Calculated properties

DFT-r2SCAN gives PtAsP (P213) an E<sub>form</sub> of -0.7 eV atom⁻¹.
r²SCAN+rVV10 predicts that rhombohedral HgPbAg<sub>2</sub>Cl<sub>6</sub> (R3) has an E<sub>form</sub> of -0.9 eV atom⁻¹.
DFT-r2SCAN gives cubic Ti<sub>4</sub>CN<sub>3</sub> (Pm-3m) an E<sub>form</sub> of -1.7 eV atom⁻¹.
DFT-r2SCAN predicts that monoclinic NbMoO<sub>6</sub>H (Pc) has an E<sub>form</sub> of -2.2 eV atom⁻¹.